First-principles data

V_Se× (next to 1 Sn and 2 Zr) in Hf2ZrSn2Se10 [P-1] (30-atom cell, chemical potentials of the pure elements) was studied in PET-MAD-S 1.6 (machine-learned potential) (remark: doubtful: it includes the strain energy of another functional's geometry), where its E_f equals 1.9 eV.

Within DFT-HSE06, V_Sr× in Sr2Ag4ZnAl3 [P-4m2] (40-atom cell, chemical potentials of the pure elements) (remark: doubtful: it includes the strain energy of another functional's geometry) is found to have an E_f of 3.1 eV.